Simulation summary

- β-trisilicon tetranitride (P6_3/m), -2% equibiaxial strain in (10-10): PW91 hole mass (harmonic mean over directions) 1.051 m_e
- Zn2SnMgO4 (P-42m), under uniaxial strain of +0.8% in the [001] direction: PBE+D3 (remark: doubtful) hole mass (harmonic mean over directions) 1.700 m_e
- ScInAsCl (R3m), at a pressure of 8 GPa: rev-vdW-DF2 (remark: doubtful) hole mass (harmonic mean over directions) 0.683 m_e
- Na2HgO2 (I4/mmm), +2.4% biaxial strain in the (001) plane, other dimensions held: PW91 (remark: doubtful) hole mass (harmonic mean over directions) 1.988 m_e
- Zr2TiS3Se3 (P3m1): rSCAN (remark: doubtful: the gap is so narrow that the bands may be inverted) hole mass (harmonic mean over directions) 0.495 m_e
- V4BiLiO12 (P-1), at a pressure of 10 GPa: r2SCAN hole mass (harmonic mean over directions) 0.817 m_e
- ZrSi2O6 (C222): r2SCAN (remark: doubtful) hole mass (harmonic mean over directions) 1.950 m_e
- SnZrHf2O8 (P1), under uniaxial strain of +2.4% in the [001] direction: vdW-DF-C09 (remark: doubtful) hole mass (harmonic mean over directions) 2.411 m_e
- Au2KBr3 (Cmcm): PBE+D3 (remark: doubtful) hole mass (harmonic mean over directions) 0.921 m_e
- diniobium pentoxide (Nb2O5) (Pmmn), +0.75% equibiaxial strain in (010): LDA hole mass (harmonic mean over directions) 2.135 m_e, energy relative to the unstrained cell 1.184 meV/atom, mean in-plane stress, positive in tension 2.108 GPa
- InGa2AlAs4 (P-4m2), -2.4% uniaxial strain along [100]: PBEsol hole mass (harmonic mean over directions) 0.069 m_e, energy relative to the unstrained cell 4.459 meV/atom, uniaxial stress, positive in tension -2.516 GPa
- Ge3Hf3N8 (P-6): PBE hole mass (harmonic mean over directions) 1.333 m_e
- AlIn3SbP3 (R3m): PBEsol hole mass (harmonic mean over directions) 0.146 m_e
- Li4TeSeO8 (Amm2), +1.5% equibiaxial strain in (001): SCAN (remark: doubtful) hole mass (harmonic mean over directions) 2.753 m_e
- W2GaCuO8 (C2/c): r2SCAN hole mass (harmonic mean over directions) 2.502 m_e
- AlGaAs2 (P3m1), +1.5% biaxial strain parallel to (0001), zero out-of-plane strain: PBE hole mass (harmonic mean over directions) 0.150 m_e
- germanium(II) selenide (GeSe), isolated sheet, +2.4% uniaxial strain along the shortest lattice vector: PBEsol (remark: doubtful) hole mass (harmonic mean over directions) 0.092 m_e
- GeSi2 (P-3m1), +2% equibiaxial strain in (0001): PBE hole mass (harmonic mean over directions) 0.207 m_e, energy relative to the unstrained cell 9.924 meV/atom, mean in-plane stress, positive in tension 3.571 GPa
- BaAl2ZrO6 (P4/mmm): LDA hole mass (harmonic mean over directions) 1.900 m_e
- thallium monofluoride (TlF) (Pm-3m): PBE (remark: doubtful) hole mass (harmonic mean over directions) 0.283 m_e
- Zn4Pb7BaS12 (Pm): revTPSS hole mass (harmonic mean over directions) 0.375 m_e
- cadmium zirconate (CdZrO3) (R3c): r2SCAN hole mass (harmonic mean over directions) 2.398 m_e, shear modulus (Hill average) 71.61 GPa, Young's modulus (Hill average) 189.4 GPa, elastic constant C11 304.3 GPa, elastic constant C12 156.8 GPa
- HfZrSe4, sheet, +3% uniaxial strain along a shortest lattice vector: r2SCAN hole mass (harmonic mean over directions) 0.185 m_e
- Sc5InAlN7 (Cm), -0.8% biaxial strain in the (001) plane: PBEsol hole mass (harmonic mean over directions) 0.543 m_e, energy relative to the unstrained cell 2.220 meV/atom, mean in-plane stress, positive in tension -3.853 GPa